Simulation summary

Formula; Symmetry; Theory; Calculated band gap [eV]
Mg₃Ag₄; I4/mmm; DFT (r2SCAN); 0.00